decomposition of SiH2Br2* into SiH2Br* and Br* over Si/Ti-terminated TiSi2(131) in the C54 phase (lattice constants ordered a < b < c) by r2SCAN+rVV10//rev-vdW-DF2 (remark: the same calculation in rev-vdW-DF2 missed its lab check; it probably has a faster way to split) → transition-state level on the energy profile, with the gas-phase reactant as zero -1.90 eV